DFT results

According to GGA-PBEsol, InGa4P5 [R3m, #160] has a hole effective mass (harmonic mean over directions) of 0.249 mₑ, a G_Hill of 46.93 GPa, a VRH Young's modulus of 117.7 GPa, an elastic modulus C11 of 148.9 GPa and an elastic modulus C12 of 47.52 GPa.

At the LDA level, rock-salt CsF [Fm-3m] (-0.8% uniaxial strain along [001]) (remark: doubtful) shows a hole effective mass (harmonic mean over directions) of 1.820 mₑ.

At the PBEsol+U level, AgMg2GaO4 [I-42m, #121] shows a hole effective mass (harmonic mean over directions) of 2.219 mₑ.

At the r²SCAN+D3(BJ)-ATM level, KGaO2 [P6_3/mmc, #194] (remark: doubtful) shows a hole effective mass (harmonic mean over directions) of 1.539 mₑ.

At the GGA-PBEsol level, LaPdSb [F-43m, #216] shows a hole effective mass (harmonic mean over directions) of 0.187 mₑ, a G_Hill of 36.79 GPa, a VRH Young's modulus of 96.83 GPa, an elastic modulus C11 of 153.2 GPa and an elastic modulus C12 of 54.79 GPa.

At the GGA-PBEsol level, BaCaBiTaO6 [Cm, #8] shows a hole effective mass (harmonic mean over directions) of 0.594 mₑ.

According to r²SCAN, Fr2TlInCl6 [Fm-3m] has a hole effective mass (harmonic mean over directions) of 0.705 mₑ.

According to TASK, Ag2HgSiO4 [Pmn2_1, #31] (remark: doubtful) has a hole effective mass (harmonic mean over directions) of 2.979 mₑ.

At the AM05 level, RbK2TaSe4 [I-42m, #121] shows a hole effective mass (harmonic mean over directions) of 1.394 mₑ and a max. Γ phonon freq. (computed cell) of 273.4 cm-1.

At the HLE16 level, SrKTlO2 [C2/m, #12] shows a hole effective mass (harmonic mean over directions) of 3.438 mₑ.

According to mBEEF, AlIrF6 [R-3, #148] (remark: doubtful) has a hole effective mass (harmonic mean over directions) of 7.678 mₑ.

At the MS1 level, Al4PAsSb2 [Pmm2, #25] shows a hole effective mass (harmonic mean over directions) of 0.270 mₑ.

At the r²SCAN+SOC level, Cs3Sc2AlSb3H3 [R3, #146] (remark: doubtful) shows a hole effective mass (harmonic mean over directions) of 2.970 mₑ.

According to LDA, CsNaPdH2 [I4mm, #107] (remark: doubtful: the gap is so narrow that the bands may be inverted) has a hole effective mass (harmonic mean over directions) of 0.564 mₑ.

According to r²SCAN-L, MgHgZn2Se4 [R3m, #160] has a hole effective mass (harmonic mean over directions) of 0.306 mₑ.

According to LDA, KMgCuS2 [P2/c, #13] has a hole effective mass (harmonic mean over directions) of 1.370 mₑ.

According to r²SCAN+D3(BJ), YHOSe [P2_1/m, #11] (remark: doubtful) has a hole effective mass (harmonic mean over directions) of 0.853 mₑ.

According to GGA-PBEsol, LiYRhAs [F-43m, #216] has a hole effective mass (harmonic mean over directions) of 0.278 mₑ, a G_Hill of 40.48 GPa, a VRH Young's modulus of 108.3 GPa, an elastic modulus C11 of 151.3 GPa and an elastic modulus C12 of 90.84 GPa.

According to r²SCAN, MgScInS4 [Imma] has a hole effective mass (harmonic mean over directions) of 0.485 mₑ.

At the GGA-PBEsol level, InGa3Al4As8 [R3m, #160] shows a hole effective mass (harmonic mean over directions) of 0.217 mₑ, a G_Hill of 38.44 GPa, a VRH Young's modulus of 97.14 GPa, an elastic modulus C11 of 126.6 GPa and an elastic modulus C12 of 42.55 GPa.

At the GGA-PBEsol level, ScGeNO2 [Imma, #74] shows a hole effective mass (harmonic mean over directions) of 0.677 mₑ.

According to r²SCAN, Ba4SrAu2O8 [I4/mmm, #139] has a hole effective mass (harmonic mean over directions) of 1.986 mₑ.

At the r²SCAN+rVV10 level, CsAgC2 [P4/mmm, #123] (remark: doubtful) shows a hole effective mass (harmonic mean over directions) of 0.836 mₑ.

According to GGA-PBEsol, BaSnF4 [Amm2, #38] has a hole effective mass (harmonic mean over directions) of 2.074 mₑ, a G_Hill of 17.68 GPa, a VRH Young's modulus of 46.67 GPa, a Poisson's ratio νH in the Hill approximation of 0.320 and a longitudinal wave velocity of the polycrystalline aggregate of 3.679 km/s.

At the rVV10 level, Sn2PtSe5S [Cm, #8] shows a hole effective mass (harmonic mean over directions) of 0.179 mₑ, a G_Hill of 18.19 GPa, a VRH Young's modulus of 46.69 GPa, a max. Γ phonon freq. (computed cell) of 267.0 cm-1, an enthalpy of mixing ΔH_mix from the P-31m end members Sn2PtSe6 and Sn2PtS6 of 2.734 meV/atom and a Poisson's ratio νH in the Hill approximation of 0.283.

At the r²SCAN level, SrAlSiO4F [C2/c, #15] (remark: doubtful) shows a hole effective mass (harmonic mean over directions) of 2.063 mₑ.

According to r²SCAN, MgZn6Se5Te2 [R3m, #160] has a hole effective mass (harmonic mean over directions) of 0.392 mₑ.

At the GGA-PBEsol level, AgSbO2 [C2/c, #15] shows a hole effective mass (harmonic mean over directions) of 1.123 mₑ.

According to HISS, KGaGeSe4 [I-4, #82] has a hole effective mass (harmonic mean over directions) of 1.047 mₑ and a max. Γ phonon freq. (computed cell) of 292.4 cm-1.

At the HLE17 level, CdHgZn2Se4 [P3m1, #156] shows a hole effective mass (harmonic mean over directions) of 0.334 mₑ.

According to GGA-PBEsol, PbHg3ZnS5 [R3m] has a hole effective mass (harmonic mean over directions) of 0.186 mₑ.

At the SCAN level, ZrSnPtS4Se2 [Cm, #8] (remark: doubtful) shows a hole effective mass (harmonic mean over directions) of 0.466 mₑ.